Simulation summary

| formula | system | functional | remark | Eb,n (classical, CC diagram, q = +3 before capture) [eV] | Marcus barrier for electron capture in charge state +3 [eV] |
|---|---|---|---|---|---|
| baddeleyite-type hafnium oxide | Tiᵢ, μ_tot(q = +3) = 1 μB, μ_tot(q = +2) = 0 μB | DD-r²SCAN | the spin is unsure; a lower electronic state was found; such barriers missed their lab check, and real ones can be far lower | 1.10 | 0.88 |